DFT results

Compound & Symmetry & Functional & Isotropic shear modulus μ (Hill approximation) [GPa] & Young's modulus E in the Hill approximation [GPa] & C$_{11}$ [GPa] & C$_{12}$ [GPa] & C$_{44}$ [GPa] & VRH Poisson's ratio \\
\hline
rock-salt germanium selenide & Fm$\bar{3}$m & r2SCAN+rVV10 & 51.30 & 122.7 & 188.8 & 6.48 & 34.20 & 0.196 \\